DSH+SOC run on C4H4Cl2HgN2O in P21/c, no. 14, at 6 GPa finished: calculated VBM–CBM gap = 4.67 eV
r²SCAN+D3(BJ) run on GeBiTe3 in R-3 finished: calculated VBM–CBM gap = 0.63 eV
DFT (LDA) run on WTiAg2O6 in R3, no. 146 finished: calculated VBM–CBM gap = 1.89 eV
DFT-HSE06 run on Zn2Pb2S3Te in Amm2, no. 38, at 3 GPa finished: calculated VBM–CBM gap = 0.71 eV
DFT-r2SCAN run on ZnIrCl6 in R-3 finished: calculated VBM–CBM gap = 0.00 eV
DFT-r2SCAN run on V3SeS in Cmcm, no. 63 finished: calculated VBM–CBM gap = 0.00 eV
r²SCAN+rVV10 run on Nb5S2 in I4/mmm, no. 139 finished: calculated VBM–CBM gap = 0.00 eV
PBE0 run on CoLiCl3 in Cmc21, no. 36, spins ferromagnetic finished: calculated VBM–CBM gap = 4.35 eV
r²SCAN0 run on ZrHf3S2Se6 in P3m1, no. 156 finished: calculated VBM–CBM gap = 1.98 eV
HSEsol run on ordered AuBr0.5I0.5, atomically thin sheet finished: calculated VBM–CBM gap = 1.77 eV
SCAN+rVV10 run on Sr6TeS4Se in C2/m, no. 12, at 1.5 GPa finished: calculated VBM–CBM gap = 2.39 eV
DFT-HSE06 run on NiCaF5 in Immm, no. 71 finished: calculated VBM–CBM gap = 3.11 eV
DD-r²SCANH run on AgRbSiCl6 in P312, no. 149, at 1 GPa finished: calculated VBM–CBM gap = 6.13 eV
DFT-PBEsol run on H-type La2Si2O7 in P-1, no. 2, +0.8% uniaxial strain along [010] finished: calculated VBM–CBM gap = 4.81 eV
r²SCAN+D3(BJ) run on OI2 in I41/amd, no. 141, at 0.5 GPa finished: calculated VBM–CBM gap = 0.00 eV
SOGGA run on Fe2Cu2TeO6 in C2/m, no. 12 finished: calculated VBM–CBM gap = 0.00 eV
DFT-PBEsol run on Pt3Co4Ti in I4/mmm, no. 139, at 9 GPa finished: calculated VBM–CBM gap = 0.00 eV
SCAN+rVV10 run on Cd3MgS2Se2 in R3m, no. 160 finished: calculated VBM–CBM gap = 1.27 eV
DFT-HSE06 run on Ti3Pt2NiSi3 in P3m1 finished: calculated VBM–CBM gap = 1.35 eV
DFT-PBEsol run on Li4HF3 in Pm-3m, no. 221, +0.75% uniaxial strain along [111] finished: calculated VBM–CBM gap = 6.80 eV
DFT-PBEsol run on Zn3CdSeTe3 in Amm2, no. 38 finished: calculated VBM–CBM gap = 0.23 eV
DFT-HSE06 run on AlLaS3 in R-3c, no. 167 (remark: doubtful: the cells may differ in a second way, such as a distortion that only some of them made, so their differences needn't come from the stated change) finished: calculated VBM–CBM gap = 2.21 eV
DFT-PBEsol run on Cu2MnMgN in P4/mmm, no. 123 (remark: not the ground state) finished: calculated VBM–CBM gap = 0.00 eV
OFR2 run on Bi3S4 in R-3m, +1.6% biaxial strain in the (0001) plane finished: calculated VBM–CBM gap = 0.00 eV